HSE06 gives Sn₂GeSiO₈ (space group No. 12) (remark: doubtful: it includes the strain energy of another functional's geometry) an energy relative to the P2/m order of -13.72 meV/atom. LAK gives NaLi₂F₃ (space group No. 11) (remark: doubtful: it includes the strain energy of another functional's geometry) an energy relative to the P2/m order of -18.36 meV/atom. MACE-MPA-0 (machine-learned potential) gives TaNbO₅ (space group No. 8) an energy relative to the P2/m order of 0.854 meV/atom.